the ClF₃/β-Si₃N₄(0001) adsorption system, bare surface (coverage 0.67 per nm², reacted: split into Cl (on N) and 3 × F (on Si), 3 Cl-F bonds opened) was studied in r2SCAN+rVV10 (remark: the surface is metastable, as it has a lower form), where its shortest bond from adsorbate Cl to surface N equals 1.74 Å and its shortest bond from adsorbate F to surface Si equals 1.56 Å.